Calculated properties

Q: What does GGA-PBEsol give for triclinic SnGeSe₂Te₂ (P1, #1) (remark: doubtful: the cell and its end members may not have kept one structure)?
A: The energy relative to the composition-weighted average of GeSeTe and SnSeTe in their C2 forms is 8.566 meV per atom.